tungsten(VI) oxytetrachloride (WOCl4) (I4), at 300 K; r²SCAN+rVV10; lattice thermal conductivity (a): 0.77 W/(m K); lattice thermal conductivity (b): 0.77 W/(m K); lattice thermal conductivity (c): 4.5 W/(m K)
Zr3NbC4 (R-3m); DFT-r2SCAN; percent change of axes for 1 percent of volume (a): 0.34; percent change of axes for 1 percent of volume (c): 0.33
half-Heusler ZrPtSn; DFT-r2SCAN (remark: signs depend on the cell's orientation); second-harmonic coefficient (d14): -53.2 pm/V
Ir2ZrIn (I4/mmm); DFT-r2SCAN; resistivity at 300 K (a): 40 μΩ cm; resistivity at 300 K (c): 3.5 μΩ cm